Simulation summary

We ran DFT-PBEsol on Cd2PI [R3m] (remark: without LO-TO splitting) and found that its highest-frequency Γ mode without LO–TO splitting is 299 1/cm.
We ran WC on the (010) surface of TiMo [Cmmm] (9.2 Å film) and found that its near-Fermi-level density of states (DOS, window half-width ≈ 0.2 eV) is 1.111 states/eV per atom.